frankdicksonite (BaF<sub>2</sub>) | PBEsol | lowest optical phonon at the zone centre (negative if imaginary) 182.1 cm⁻¹ | mean lattice thermal conductivity at 300 K 6.872 W/(m K) | mean lattice thermal conductivity at 300 K with a single isotope of each element 6.888 W/(m K); vs expt.: thermal conductivity 11.7 W/(m K) (cubic, 286 K)
AlAs<sub>4</sub>GaIn<sub>2</sub> (P-4m2) | PBEsol | energy of formation -0.26 eV/atom